formula	space group	case	method	result	observed
Au₂InSn	#187	-	MACE-MPA-0 (machine-learned potential)	elastic constant C44 18.03 GPa; Poisson's ratio from the Hill-averaged bulk and shear moduli 0.407; v_L (polycrystal) 2.779 km s⁻¹; shear sound speed (polycrystalline) 1.099 km s⁻¹; elastic-constant Debye temperature T_D 129.4 K	-
CaGe₂	#164	-	PET-OMAD-S (machine-learned potential)	elastic constant C44 36.92 GPa; Poisson's ratio from the Hill-averaged bulk and shear moduli 0.277; v_L (polycrystal) 4.390 km s⁻¹; shear sound speed (polycrystalline) 2.439 km s⁻¹; elastic-constant Debye temperature T_D 286.6 K	-
WMoCuAl₅	#123	-	PET-OMat-S (machine-learned potential)	elastic constant C44 98.71 GPa; Poisson's ratio from the Hill-averaged bulk and shear moduli 0.217; v_L (polycrystal) 6.433 km s⁻¹; shear sound speed (polycrystalline) 3.869 km s⁻¹; elastic-constant Debye temperature T_D 519.2 K	-
YGaN₂	#115	-	PET-OMat-S+D3(BJ) (machine-learned potential)	elastic constant C44 20.87 GPa; Poisson's ratio from the Hill-averaged bulk and shear moduli 0.382; v_L (polycrystal) 5.759 km s⁻¹; shear sound speed (polycrystalline) 2.513 km s⁻¹; elastic-constant Debye temperature T_D 345.6 K	-
anti-CdI2-type Ta₂C	-	external pressure of 3 GPa	PET-OMAD-S (machine-learned potential)	elastic constant C44 95.53 GPa; Poisson's ratio from the Hill-averaged bulk and shear moduli 0.299; v_L (polycrystal) 5.076 km s⁻¹; shear sound speed (polycrystalline) 2.718 km s⁻¹; elastic-constant Debye temperature T_D 380.3 K	-
Ir₂CuAl	#123	-	PET-OMAD-S (machine-learned potential)	elastic constant C44 141.1 GPa; Poisson's ratio from the Hill-averaged bulk and shear moduli 0.311; v_L (polycrystal) 4.901 km s⁻¹; shear sound speed (polycrystalline) 2.566 km s⁻¹; elastic-constant Debye temperature T_D 363.6 K	-
ScSe	#194	in the ScTe lattice	PET-OMAD-S (machine-learned potential)	elastic constant C44 27.95 GPa; Poisson's ratio from the Hill-averaged bulk and shear moduli 0.196; v_L (polycrystal) 3.774 km s⁻¹; shear sound speed (polycrystalline) 2.320 km s⁻¹; elastic-constant Debye temperature T_D 262.3 K	-
Heusler ScNi₂In	-	-	PBEsol	elastic constant C44 79.87 GPa; Poisson's ratio from the Hill-averaged bulk and shear moduli 0.311; v_L (polycrystal) 5.234 km s⁻¹; shear sound speed (polycrystalline) 2.743 km s⁻¹; elastic-constant Debye temperature T_D 372.0 K	-
ScAu	Pm-3m	-	PBEsol	elastic constant C44 57.05 GPa; Poisson's ratio from the Hill-averaged bulk and shear moduli 0.328; v_L (polycrystal) 4.097 km s⁻¹; shear sound speed (polycrystalline) 2.075 km s⁻¹; elastic-constant Debye temperature T_D 259.9 K	-
MoCo2Al	P4/mmm	-	SevenNet-0 (machine-learned potential)	elastic constant C44 39.43 GPa; Poisson's ratio from the Hill-averaged bulk and shear moduli 0.368; v_L (polycrystal) 4.865 km s⁻¹; shear sound speed (polycrystalline) 2.222 km s⁻¹; elastic-constant Debye temperature T_D 323.1 K	-
AlBPSb	#156	-	PET-MAD-S 1.6 (machine-learned potential)	elastic constant C44 39.63 GPa; Poisson's ratio from the Hill-averaged bulk and shear moduli 0.236; Vickers hardness H_V from an empirical formula 8.360 GPa; v_L (polycrystal) 6.291 km s⁻¹; shear sound speed (polycrystalline) 3.696 km s⁻¹; elastic-constant Debye temperature T_D 453.0 K	-
HfSiS	#129	-	PET-OMAD-S (machine-learned potential)	elastic constant C44 82.46 GPa; Poisson's ratio from the Hill-averaged bulk and shear moduli 0.237; v_L (polycrystal) 5.565 km s⁻¹; shear sound speed (polycrystalline) 3.266 km s⁻¹; elastic-constant Debye temperature T_D 426.0 K	-
calcite LuBO₃	-	-	PET-OMAD-S (machine-learned potential)	elastic constant C44 26.21 GPa; Poisson's ratio from the Hill-averaged bulk and shear moduli 0.371; v_L (polycrystal) 4.759 km s⁻¹; shear sound speed (polycrystalline) 2.153 km s⁻¹; elastic-constant Debye temperature T_D 319.3 K	-
MoVC	#156	-	PET-OMat-S (machine-learned potential)	elastic constant C44 84.03 GPa; Poisson's ratio from the Hill-averaged bulk and shear moduli 0.288; v_L (polycrystal) 7.214 km s⁻¹; shear sound speed (polycrystalline) 3.934 km s⁻¹; elastic-constant Debye temperature T_D 574.3 K	-
KCl	-	external pressure of 8 GPa	LDA	elastic constant C44 1.24 GPa; Poisson's ratio from the Hill-averaged bulk and shear moduli 0.386	KCl (Fm-3m) at ambient pressure: C44 = 6.27 GPa (single crystal, 298 K, adiabatic); KCl (sylvite, Fm-3m) at ambient pressure: Poisson's ratio = 0.27 (isotropic polycrystal average)
AgSn3	I4/mmm	-	PET-OMat-S (machine-learned potential)	elastic constant C44 5.23 GPa; Poisson's ratio from the Hill-averaged bulk and shear moduli 0.455; v_L (polycrystal) 2.861 km s⁻¹; shear sound speed (polycrystalline) 0.821 km s⁻¹; elastic-constant Debye temperature T_D 94.88 K	-
KZnP	P63/mmc	-	PET-OMAD-S (machine-learned potential)	elastic constant C44 16.56 GPa; Poisson's ratio from the Hill-averaged bulk and shear moduli 0.216; v_L (polycrystal) 4.848 km s⁻¹; shear sound speed (polycrystalline) 2.919 km s⁻¹; elastic-constant Debye temperature T_D 334.5 K	-
CsCl-type LiPb	-	-	PBE	elastic constant C44 14.50 GPa; Poisson's ratio from the Hill-averaged bulk and shear moduli 0.326; v_L (polycrystal) 2.503 km s⁻¹; shear sound speed (polycrystalline) 1.272 km s⁻¹; elastic-constant Debye temperature T_D 149.7 K	-
bcc K	-	-	PBEsol	elastic constant C44 2.91 GPa; Poisson's ratio from the Hill-averaged bulk and shear moduli 0.344	C44 = 1.88 GPa (cubic, single crystal, 295 K), Poisson's ratio = 0.35 (bcc, 298 K, annealed)
B2 ScCd	Pm-3m	-	PBEsol	elastic constant C44 63.76 GPa; Poisson's ratio from the Hill-averaged bulk and shear moduli 0.294; v_L (polycrystal) 4.508 km s⁻¹; shear sound speed (polycrystalline) 2.435 km s⁻¹; elastic-constant Debye temperature T_D 292.5 K	-
Zr₂RuC	#194	-	PET-OMat-S (machine-learned potential)	elastic constant C44 37.81 GPa; Poisson's ratio from the Hill-averaged bulk and shear moduli 0.335; v_L (polycrystal) 5.545 km s⁻¹; shear sound speed (polycrystalline) 2.759 km s⁻¹; elastic-constant Debye temperature T_D 367.5 K	-
face-centered cubic Li	-	-	LDA	elastic constant C44 11.87 GPa; Poisson's ratio from the Hill-averaged bulk and shear moduli 0.324	Li (bcc, Im-3m): Poisson's ratio = 0.359
B2 ScRu	Pm-3m	-	LDA	elastic constant C44 49.94 GPa; Poisson's ratio from the Hill-averaged bulk and shear moduli 0.340; v_L (polycrystal) 5.690 km s⁻¹; shear sound speed (polycrystalline) 2.801 km s⁻¹; elastic-constant Debye temperature T_D 375.8 K	-
Ni₃Cu₃Sn₂	#187	-	MACE-MPA-0 (machine-learned potential)	elastic constant C44 49.66 GPa; Poisson's ratio from the Hill-averaged bulk and shear moduli 0.330; v_L (polycrystal) 4.609 km s⁻¹; shear sound speed (polycrystalline) 2.322 km s⁻¹; elastic-constant Debye temperature T_D 324.5 K	-